Computed values

compound  space group  system  theory  remark  result
hexagonal tantalum(III) nitride  #187  vacancy-assisted W migration, on Ta's site, paired with a vacancy of Ta  r2SCAN meta-GGA  not checked against measurements  Eb(solute–vacancy), with Eb > 0 for attraction 0.30 eV
wurtzite GaN containing 25 at.% dysprosium relative to total cations  -  stress-free, one quasi-random Ga36Dy12N48 cell  DFT-LDA  not checked against measurements  cell length a 3.309 Å; lattice constant c 5.233 Å
fragmentation of gaseous SiHFCl2⁺ to SiHCl2⁺ and a neutral F atom  -  -  ωB97M-V//ωB97X-D3(BJ)  not checked against measurements  energy of dissociation at 0 K 2.81 eV
gas-phase reaction MoO2Br2 + cyclo[OSiH2OSiH2OSiH2OSiH2] → MoO2(OSiH2OSiH2OSiH2OSiH2Br)Br  -  second reactant: a molecular model of a siloxane ring of four Si; surface modeled: silica  ωB97X-D3(BJ)  -  interatomic distance of the former Mo–Br bond in the product 5.17 Å; Mayer bond order (MBO) of the cleaved Mo–Br bond in the product 0.00